Computed values

Compound & System & Theory & Remark & IP [eV] \\
\hline
chromium(III) oxychloride & freestanding sheet, ε$_{biax}$ = +2.4% in plane & RPBE+U & - & 7.3 \\
PbSnO2 & sheet, -1.5% uniaxial strain along a shortest lattice vector & revPBE & doubtful & 5.4 \\